Computed values

Q: What does r²SCAN+rVV10 give for K3Sc4Te8 in P63/mmc?
A: The ΔE$_{f}$ is -1.40 eV/atom.

Task: estimate the HSEsol result for Ag16Cd8RuSi7Se24S8 in Cm.
Answer: ΔE$_{f}$ -0.44 eV/atom

Task: estimate the r²SCAN+rVV10 result for Mg$_{3}$Se$_{2}$S in Cmc2$_{1}$.
Answer: ΔE$_{f}$ -1.52 eV/atom

Q: What does r²SCAN+rVV10 give for BeLiB$_{5}$As in Cmce?
A: The ΔE$_{f}$ is -0.22 eV/atom.